r2SCAN+rVV10 run on InSb(P₂O₇)₂ [Pna2₁] finished: minimum optical phonon frequency at q = 0 = 51 cm⁻¹, highest optical phonon frequency for q → 0 including the nonanalytic term = 1300 cm⁻¹
DFT-r2SCAN run on Y₆Th₉P₁₆ [R3̄m] finished: minimum optical phonon frequency at q = 0 = 66 cm⁻¹, highest zone-centre vibrational wavenumber excluding the longitudinal-optical (LO) shift = 319 cm⁻¹
r2SCAN+rVV10 run on half-Heusler LiMgBi finished: minimum optical phonon frequency at q = 0 = 204 cm⁻¹, highest optical phonon frequency for q → 0 including the nonanalytic term = 279 cm⁻¹
r2SCAN+D4 run on LiCd₂BrCl₄ [P3m1] finished: minimum optical phonon frequency at q = 0 = 17 cm⁻¹, highest optical phonon frequency for q → 0 including the nonanalytic term = 471 cm⁻¹, minimum principal static dielectric constant ε_s,min = 7.00
r2SCAN+rVV10 run on NaCaSb [P6₃/mmc] finished: minimum optical phonon frequency at q = 0 = 82 cm⁻¹, highest optical phonon frequency for q → 0 including the nonanalytic term = 219 cm⁻¹
r2SCAN+rVV10 run on InSn₂I₅ [I4/mcm] finished: minimum optical phonon frequency at q = 0 = -30 cm⁻¹, highest optical phonon frequency for q → 0 including the nonanalytic term = 147 cm⁻¹
r2SCAN+D4 run on AgSCN [C2/m] finished: minimum optical phonon frequency at q = 0 = 41 cm⁻¹, highest optical phonon frequency for q → 0 including the nonanalytic term = 2212 cm⁻¹
r2SCAN+rVV10 run on K₂SiO₃ [Cmcm] finished: minimum optical phonon frequency at q = 0 = 82 cm⁻¹, highest optical phonon frequency for q → 0 including the nonanalytic term = 1098 cm⁻¹
r2SCAN+rVV10 run on Pb3I2Cl4 [R-3m] finished: minimum optical phonon frequency at q = 0 = 24 cm⁻¹, highest optical phonon frequency for q → 0 including the nonanalytic term = 185 cm⁻¹, minimum principal static dielectric constant ε_s,min = 9.50
r2SCAN+rVV10 run on CdZnGeSe₄ [I4̄] finished: minimum optical phonon frequency at q = 0 = 63 cm⁻¹, highest optical phonon frequency for q → 0 including the nonanalytic term = 297 cm⁻¹
r2SCAN+rVV10 run on PbIBr [P2₁/m] finished: minimum optical phonon frequency at q = 0 = 29 cm⁻¹, highest optical phonon frequency for q → 0 including the nonanalytic term = 135 cm⁻¹, minimum principal static dielectric constant ε_s,min = 5.20
r2SCAN+rVV10 run on tetradymite (Bi2Te2S) [R-3m] finished: minimum optical phonon frequency at q = 0 = 36 cm⁻¹, highest optical phonon frequency for q → 0 including the nonanalytic term = 228 cm⁻¹, mean polar phonon frequency = 84 cm⁻¹
r2SCAN+D4 run on YOBr [P4/nmm] finished: minimum optical phonon frequency at q = 0 = 73 cm⁻¹, highest optical phonon frequency for q → 0 including the nonanalytic term = 600 cm⁻¹, minimum principal static dielectric constant ε_s,min = 5.69
DFT-r2SCAN run on Ra₄AuHg₂Tl [R3̄m] finished: minimum optical phonon frequency at q = 0 = 33 cm⁻¹, highest zone-centre vibrational wavenumber excluding the longitudinal-optical (LO) shift = 69 cm⁻¹
r2SCAN+rVV10 run on Rb2TeI2Cl4 [C2/m] finished: minimum optical phonon frequency at q = 0 = 32 cm⁻¹, highest optical phonon frequency for q → 0 including the nonanalytic term = 278 cm⁻¹
DFT-r2SCAN run on ScZrSi₄ [Amm2] finished: minimum optical phonon frequency at q = 0 = 174 cm⁻¹, highest zone-centre vibrational wavenumber excluding the longitudinal-optical (LO) shift = 454 cm⁻¹
r2SCAN+rVV10 run on K2PtS2 [Immm] finished: minimum optical phonon frequency at q = 0 = 92 cm⁻¹, highest optical phonon frequency for q → 0 including the nonanalytic term = 357 cm⁻¹
DFT-PBEsol run on TiMoB4 [Immm] finished: minimum optical phonon frequency at q = 0 = 223 cm⁻¹, highest zone-centre vibrational wavenumber excluding the longitudinal-optical (LO) shift = 888 cm⁻¹, rms vibrational wavenumber = 553 cm⁻¹
r2SCAN+rVV10 run on K2CuNbSe4 [Fddd] finished: minimum optical phonon frequency at q = 0 = 23 cm⁻¹, highest optical phonon frequency for q → 0 including the nonanalytic term = 342 cm⁻¹
r2SCAN+rVV10 run on LiCuZrS3 [Cm] finished: minimum optical phonon frequency at q = 0 = 69 cm⁻¹, highest optical phonon frequency for q → 0 including the nonanalytic term = 504 cm⁻¹, mean polar phonon frequency = 137 cm⁻¹
r2SCAN+rVV10 run on CdAuSeCl [C2/m] finished: minimum optical phonon frequency at q = 0 = 7 cm⁻¹, highest optical phonon frequency for q → 0 including the nonanalytic term = 249 cm⁻¹
r2SCAN+rVV10 run on CsBi₂ClF₆ [C2/m] finished: minimum optical phonon frequency at q = 0 = 27 cm⁻¹, highest optical phonon frequency for q → 0 including the nonanalytic term = 493 cm⁻¹, mean polar phonon frequency = 40 cm⁻¹
r2SCAN+rVV10 run on cryolite-type Na₃ScF₆ finished: minimum optical phonon frequency at q = 0 = 36 cm⁻¹, highest optical phonon frequency for q → 0 including the nonanalytic term = 597 cm⁻¹
r2SCAN+rVV10 run on VO₂F [Cc] finished: minimum optical phonon frequency at q = 0 = 102 cm⁻¹, highest optical phonon frequency for q → 0 including the nonanalytic term = 1048 cm⁻¹